{"compound": "romarchite (tin monoxide)", "system": "point defect Cl_i", "method": "HSE06", "distance from the Cl atom to its nearest neighbour, Sn (charge +1) [Å]": 2.32}